Calculated properties

PBEsol on HSE06 geometries gives C_P-V_P in zinc-blende indium monophosphide (charge +1, spin 1/2, about Cs symmetry, nucleus: P with 4 In at 2.53 to 2.58 Å, 2.53 Å from the atom with the most spin) (remark: this charge is never the stable one) a ∫(ρ↑ − ρ↓) dV over the atom's Voronoi cell of 0.040 electrons.
r2SCAN+rVV10 predicts that one Li adatom on freestanding perfect 1H-WSe2 monolayer with the in-plane lattice expanded by 6% biaxially (adsorption site, 81-atom periodic sheet) (remark: the spin state depends on the k-mesh) has an ε_HOMO relative to E_vac on the atom's side of -4.31 eV and a bottom empty electronic level, measured from the vacuum level on the side where the atom sits of -4.21 eV.
transition-state theory on r2SCAN+rVV10 predicts that an adsorbed Sn monomer at a type-B step (triangular microfacet) on Ir(111) (remark: this method missed its lab check on barriers; the program warned about an electronic state; only a scale, as the barrier is under 3 kT) has a terrace hopping rate per path at 400 °C of 1e+11 s⁻¹.
r2SCAN gives N_As-Te_As in ZB gallium monoarsenide (charge +1, atom: Te with 4 Ga at 2.67 to 2.74 Å, part of the defect) a Te Bader charge q (ground state) of -0.50 e.
r2SCAN predicts that Na on Mg's site next to interstitial H in MgO (space group Fm-3m) (charge 0, Cs symmetry, local vibrational mode: the highest of 3, mainly a stretch of O-H) has a H→D isotope shift of the defect's harmonic vibrational frequency of -980.7 1/cm, a harmonic frequency ratio r = ω(H)/ω(D) for deuterium substitution of the defect's hydrogen of 1.372 and a harmonic isotopic shift on replacing ¹⁶O with ¹⁸O at a site 0.96 Å from the defect's H of -12.3 1/cm.
DD-PBE0 on HSE06 geometries predicts that Zr on Hf's site next to interstitial Cu in monoclinic HfO2 (space group P21/c) (charge 0, spin 1/2, about C1 symmetry, nucleus: Zr with 7 O at 2.10 to 2.32 Å and 1 Cu at 2.55 Å, part of the defect and with the most spin) (remark: not checked against measurements; this charge is never the stable one) has a CQ(⁹¹Zr) of 16.0 MHz.
r2SCAN with a full core hole predicts that an O atom (neighbours Ga at 1.86 Å (which has 4 O), Ga at 1.86 Å (4 O), In at 2.13 Å (5 O)) in In-Ga-O in the amorphous phase (In:Ga at. ratio 1:5) (defect-free quenched configuration #3, spectral broadening 1 eV, measured ZnO peak used as the energy calibration standard) (remark: not checked against measurements; a learned potential made the glass) has an O K-edge absorption intensity at the top of peak 1 of 2 (as a cross section) of 1.15 Mb and an O K-edge XANES peak height (absolute cross section, 2nd of 2 peaks) of 0.58 Mb.
HISS predicts that Sn on Si's site next to interstitial Cu in diamond cubic Si (space group Fd-3m) (net spin 0 μB at charge +1 and 1 μB at charge 0) (remark: depends on the cell's size; from an extrapolated curve; such barriers missed their lab check, and real ones can be far lower) has a classical electron-capture energy barrier from the crossing of the configuration-coordinate curves, initial charge +1 of 0.17 eV.
HISS gives P on Ge's site with added H near the interface of pseudomorphic Si0.5Ge0.5 on Si(001) (3.5 Å from interface 1 on the Si0.5Ge0.5 side) (remark: one site in one model; not checked against measurements) a detachment energy of hydrogen as a free atom, with the charge state staying at +1 of 0.57 eV.
r2SCAN+rVV10 gives Pca2₁ HfO2 with 6.25% Sr on cation sites, compensated by vacancies on 3.12% of O sites (polar-phase (001) in-plane lattice, ε∥ = -2%, this phase in its lowest-energy epitaxial orientation, single quasirandom Hf30Sr2O62 supercell) (remark: not checked against measurements) a pseudocubic lattice parameter, shortest axis of 4.921 angstrom, a middle pseudocubic lattice parameter of 5.153 angstrom and a largest pseudocubic lattice parameter of 5.281 angstrom.
PBEsol on HSE06 geometries gives a Fe_La center in hexagonal lanthanum sesquioxide (space group P-3m1) (Q = +3, S = 2, ~C1) (remark: this charge is never the stable one; a lower, rearranged state exists; not a gapped ground state in this method) an integrated spin density summed over all Fe sites of 2.13 electrons, an integrated spin density summed over all La sites of 0.05 electrons and an integrated spin density summed over all O sites of 1.82 electrons.
r2SCAN predicts that the Σ3 (110) twist grain boundary in fcc Au (remark: not checked against measurements) has a separation work of 1.72 J/m2.